According to a collision-limit estimate on r2SCAN-D4//PBE0-D3(BJ), the gas-phase reaction SbMe2 → SbMe + Me (remark: not checked against measurements) has a log10 of an upper bound on the high-pressure rate constant in s⁻¹ (200 °C) of -5.6, a log10 of an upper bound on the high-pressure rate constant in s⁻¹ (300 °C) of -1.7 and a log10 of an upper bound on the high-pressure rate constant in s⁻¹ (400 °C) of 1.1. According to a collision-limit estimate on ωB97M-V//PBE0-D3(BJ), the gas-phase reaction WF4Cl2 → WF3Cl2 + F (remark: not checked against measurements) has a log10 of an upper bound on the high-pressure rate constant in s⁻¹ (200 °C) of -26.5, a log10 of an upper bound on the high-pressure rate constant in s⁻¹ (300 °C) of -18.7 and a log10 of an upper bound on the high-pressure rate constant in s⁻¹ (400 °C) of -13.2. At the a collision-limit estimate on ωB97M-V//PBE0-D3(BJ) level, the gas-phase reaction [GaMe2(vinyl)]2 → 2 GaMe2(vinyl) (remark: not checked against measurements; at the collision or kT/h limit) shows a log10 of an upper bound on the high-pressure rate constant in s⁻¹ (200 °C) of 13.0. According to a collision-limit estimate on CCSD(T)//PBE0-D3(BJ), the gas-phase reaction [AgBr]2 → 2 AgBr (remark: not checked against measurements) has a log10 of an upper bound on the high-pressure rate constant in s⁻¹ (200 °C) of -3.7, a log10 of an upper bound on the high-pressure rate constant in s⁻¹ (300 °C) of -0.1 and a log10 of an upper bound on the high-pressure rate constant in s⁻¹ (400 °C) of 2.4.